Calculated properties

A (100) slab of orthorhombic Cd2BeO3 (cadmium beryllium oxide) (space group Cmc2_1) (outermost layer BeO, subsurface O, from the bulk band edges) was studied in HSE06, where its E_vac − E_VBM equals 7.52 eV.